## aqueous [CaF(H2O)7]⁺, dodecahedral, singlet
B3LYP-D4/C-PCM with no outer waters results
oxygen–hydrogen bond length for the most positive hydrogen: 0.969 Å
zero-point energy correction: 438.2 kJ mol⁻¹
number of atoms directly bonded to the calcium atom: 8

## aqueous [Ga(H3SiO4)2(H2O)4]⁺, octahedral, singlet, ligand bound by 2 O, protonated at O ×6; ligand, in any protonation state: silicate
B3LYP-D4/C-PCM with no outer waters results
oxygen–hydrogen bond length for the most positive hydrogen: 0.971 Å
zero-point energy correction: 519.4 kJ mol⁻¹
number of atoms directly bonded to the gallium atom: 6

## aqueous [Zn(C3H5O3)(H2O)5]⁺, octahedral, singlet, ligand bound by 1 carboxyl O, protonated at alcohol O; ligand, in any protonation state: L-lactate
B3LYP-D4/C-PCM with no outer waters results
oxygen–hydrogen bond length for the most positive hydrogen: 0.971 Å
zero-point energy correction: 539.6 kJ mol⁻¹
number of atoms directly bonded to the zinc atom: 6

## aqueous [Cu(C₇H₃NO₄)(H₂O)₂] complex, square pyramidal, doublet, ligand bound by 2 carboxyl O and 1 ring N; ligand, in any protonation state: dipicolinate
B3LYP-D4/C-PCM with no outer waters results
oxygen–hydrogen bond length for the most positive hydrogen: 0.972 Å
zero-point energy correction: 379.3 kJ mol⁻¹
number of atoms directly bonded to the copper atom: 5

## [ZnF(H₂O)₅]⁺ cation in water, octahedral coordination, spin singlet
B3LYP-D4/C-PCM with no outer waters results
oxygen–hydrogen bond length for the most positive hydrogen: 0.971 Å
zero-point energy correction: 321.1 kJ mol⁻¹
number of atoms directly bonded to the zinc atom: 6

## [Ni(C₃H₄N₂)₂(H₂O)₄]2+ (solvent: water), octahedral, triplet, ligand bound by 2 ring N, protonated at ring N ×2; ligand, in any protonation state: pyrazole
B3LYP-D4/C-PCM with no outer waters results
oxygen–hydrogen bond length for the most positive hydrogen: 0.971 Å
zero-point energy correction: 645.6 kJ mol⁻¹
number of atoms directly bonded to the nickel atom: 6

## aqueous [WF₄(OH)(H₂O)] complex, octahedral, spin multiplicity 2
B3LYP-D4/C-PCM with no outer waters results
oxygen–hydrogen bond length for the most positive hydrogen: 0.970 Å
zero-point energy correction: 120.0 kJ mol⁻¹
number of atoms directly bonded to the tungsten atom: 6

## HNO₂ in water, singlet, protonated at O; ligand, in any protonation state: nitrite
B3LYP-D4/C-PCM with no outer waters results
oxygen–hydrogen bond length for the most positive hydrogen: 0.979 Å
zero-point energy correction: 52.6 kJ mol⁻¹

## aqueous [Ce(C3H2O4)(H2O)8]⁺, tricapped trigonal prismatic, doublet, ligand bound by 1 carboxyl O; ligand, in any protonation state: malonate
B3LYP-D4/C-PCM with no outer waters results
oxygen–hydrogen bond length for the most positive hydrogen: 0.970 Å
zero-point energy correction: 646.0 kJ mol⁻¹
number of atoms directly bonded to the cerium atom: 9

## aqueous [Si(C₂H₄NO₂)(OH)₃] complex, trigonal bipyramidal, singlet, ligand bound by 1 O on N and 1 carbonyl O, protonated at amide N; ligand, in any protonation state: acetohydroxamate
B3LYP-D4/C-PCM with no outer waters results
oxygen–hydrogen bond length for the most positive hydrogen: 0.969 Å
zero-point energy correction: 295.7 kJ mol⁻¹
number of atoms directly bonded to the silicon atom: 5

## [Ti(H₃SiO₄)(OH)₅]²⁻ dianion in the aqueous phase, octahedral, singlet, ligand bound by 1 O, protonated at O ×3; ligand, in any protonation state: silicate
B3LYP-D4/C-PCM with no outer waters results
oxygen–hydrogen bond length for the most positive hydrogen: 0.968 Å
zero-point energy correction: 292.6 kJ mol⁻¹
number of atoms directly bonded to the titanium atom: 6

## [Co(C₅H₅N)(H₂O)₅]2+ (solvent: water), octahedral, quartet, ligand bound by 1 ring N; ligand, in any protonation state: pyridine
B3LYP-D4/C-PCM with no outer waters results
oxygen–hydrogen bond length for the most positive hydrogen: 0.971 Å
zero-point energy correction: 561.8 kJ mol⁻¹
number of atoms directly bonded to the cobalt atom: 6

## [MoCl₂(OH)₃(H₂O)]⁻ anion in water, distorted octahedral, triplet
B3LYP-D4/C-PCM with no outer waters results
oxygen–hydrogen bond length for the most positive hydrogen: 0.971 Å
zero-point energy correction: 174.1 kJ mol⁻¹
number of atoms directly bonded to the molybdenum atom: 6

## aqueous [FeCl(OH)(H₂O)₄] complex, octahedral geometry, quintet state
B3LYP-D4/C-PCM with no outer waters results
oxygen–hydrogen bond length for the most positive hydrogen: 0.971 Å
zero-point energy correction: 284.4 kJ mol⁻¹
number of atoms directly bonded to the iron atom: 6

## aqueous [Sn(OH)3]⁻, trigonal pyramidal, singlet
B3LYP-D4/C-PCM with no outer waters results
oxygen–hydrogen bond length for the most positive hydrogen: 0.970 Å
zero-point energy correction: 93.0 kJ mol⁻¹
harmonic vibrational wavenumber of the in-phase Sn–ligand stretch: 445 1/cm
number of atoms directly bonded to the tin atom: 3

## aqueous [SnF5(OH)]²⁻, octahedral, singlet
B3LYP-D4/C-PCM with no outer waters results
oxygen–hydrogen bond length for the most positive hydrogen: 0.970 Å
zero-point energy correction: 55.9 kJ mol⁻¹
number of atoms directly bonded to the tin atom: 6

## [Ru(C₃H₄N₂)₂(H₂O)₄]³⁺(aq), octahedral, doublet, ligand bound by 2 ring N, protonated at ring N ×2; ligand, in any protonation state: imidazole
B3LYP-D4/C-PCM with no outer waters results
oxygen–hydrogen bond length for the most positive hydrogen: 0.973 Å
zero-point energy correction: 662.0 kJ mol⁻¹
number of atoms directly bonded to the ruthenium atom: 6

## C₆H₆O in water, singlet; ligand, in any protonation state: phenolate
B3LYP-D4/C-PCM with no outer waters results
oxygen–hydrogen bond length for the most positive hydrogen: 0.970 Å
zero-point energy correction: 273.9 kJ mol⁻¹

## aqueous [Pb(HPO4)(H2O)3], distorted pyramidal, with the ion at the apex, singlet, ligand bound by 1 phosphoryl O, protonated at phosphoryl O; ligand, in any protonation state: phosphate
B3LYP-D4/C-PCM with no outer waters results
oxygen–hydrogen bond length for the most positive hydrogen: 0.972 Å
zero-point energy correction: 266.2 kJ mol⁻¹
number of atoms directly bonded to the lead atom: 4

## aqueous [VO2Cl(OH)]⁻, tetrahedral, singlet
B3LYP-D4/C-PCM with no outer waters results
oxygen–hydrogen bond length for the most positive hydrogen: 0.972 Å
zero-point energy correction: 53.8 kJ mol⁻¹
number of atoms directly bonded to the vanadium atom: 4

## aqueous [HfF₄(H₂O)₂] complex, octahedral coordination, spin singlet
B3LYP-D4/C-PCM with no outer waters results
oxygen–hydrogen bond length for the most positive hydrogen: 0.972 Å
zero-point energy correction: 141.7 kJ mol⁻¹
number of atoms directly bonded to the hafnium atom: 6

## aqueous [Ge(H₃SiO₄)₂(OH)₂] complex, tetrahedral, singlet, ligand bound by 2 O, protonated at O ×6; ligand, in any protonation state: silicate
B3LYP-D4/C-PCM with no outer waters results
oxygen–hydrogen bond length for the most positive hydrogen: 0.970 Å
zero-point energy correction: 323.4 kJ mol⁻¹
number of atoms directly bonded to the germanium atom: 4

## [Y(OH)₂(H₂O)₅]⁺ cation in water, capped octahedral, singlet
B3LYP-D4/C-PCM with no outer waters results
oxygen–hydrogen bond length for the most positive hydrogen: 0.970 Å
zero-point energy correction: 372.1 kJ mol⁻¹
number of atoms directly bonded to the yttrium atom: 7

## aqueous [B(C₆H₅O₂)(OH)₂] complex, trigonal planar, singlet, ligand bound by 1 phenolic O, protonated at phenolic O; ligand, in any protonation state: catecholate
B3LYP-D4/C-PCM with no outer waters results
oxygen–hydrogen bond length for the most positive hydrogen: 0.969 Å
zero-point energy correction: 348.8 kJ mol⁻¹
number of atoms directly bonded to the boron atom: 3